With r2SCAN, we obtain for Co₂Cr₃MnO₈ (#166) a net spin moment of 0.50 Bohr magnetons per atom.